Calculated properties

Within MS2, graphite (C) (P63/mmc) (+0.75% [1-100] uniaxial strain) is found to have a reflectance (589 nm) of 27.39 %, a n at 589 nm of 2.510, an optical extinction coefficient at a wavelength of 589 nm of 1.227, a n at 193 nm of 0.796 and an optical extinction coefficient at a wavelength of 193 nm of 0.585. In experiments on unstrained C (graphite, P63/mmc), the refractive index is 2.5 (at 589 nm). Within r2SCAN, YInGaScN4 (Pm) is found to have a harmonic average of the effective mass of holes over crystal directions of 0.866 mₑ, an arithmetic mean of the Voigt and Reuss shear moduli of 46.71 GPa, a Young's modulus E in the Hill approximation of 126.1 GPa, a νH of 0.349 and a longitudinal sound speed in the polycrystalline material of 6.203 km s⁻¹. Au2AlGaSe4 (I222) was studied in GW (G0W0 from HSE06), where its theoretical Eg (direct) equals 1.721 eV. Within M06-2X, Au2CaGeS2Se2 (P21212) is found to have a theoretical Eg (direct) of 4.334 eV. Within HSE06, ordered HgSe0.5Te0.5 (Pmmn) is found to have a theoretical VBM–CBM gap of 0.0 eV. Within vdW-DF-cx, CoRh2Nb (P4/mmm) is found to have a theoretical VBM–CBM gap of 0.0 eV. GaIn2Zr3 (P4/mmm) (ε = -2.25% along [100], all other strain components zero) was studied in HSE06, where its D(E) averaged from about 0.2 eV below to about 0.2 eV above EF equals 0.542 states/eV per atom, its ΔE vs. the undeformed cell equals 7.129 meV/atom and its longitudinal stress in uniaxial tension (+) or compression (−) equals -5.015 GPa. Within HISS, Bi4CuPd3Sr2 (P-4m2) is found to have a volume of 25 Å³ per atom. Ti6C5S (C2/m) was studied in GFN1-xTB (tight binding), where its volume equals 11 Å³ per atom. In3Sc4N7 (I4mm) was studied in PET-OMat-S+D3(BJ) (machine-learned potential), where its elastic modulus C44 equals 126.2 GPa, its νH equals 0.233, its longitudinal sound speed in the polycrystalline material equals 7.505 km s⁻¹, its vt (polycrystal) equals 4.431 km s⁻¹ and its ΘD (elastic) equals 640.4 K. Within r2SCAN, Ni2Rh3Mo5 (Cm) (at 10 gigapascals) is found to have a volume of 13 Å³ per atom. Within PET-MAD-S 1.6 (machine-learned potential), CaAgGa3 (I-4m2) is found to have a volume of 20 Å³ per atom.